Simulation summary

According to Meep, on r2SCAN+U with the gap of HSE06, Mg1 Ni4 O8 (space group R-3m, no. 166) has a polarization contrast ratio of the wire grid at a wavelength of 193 nm of 11.2 dB and a wire grid polariser transmission at 193 nm of 23 %.
At the r2SCAN level, As2 Rh1 (space group P2_1/c, no. 14) shows a shear elastic modulus of 92 GPa and a Young's modulus of elasticity of 228 GPa.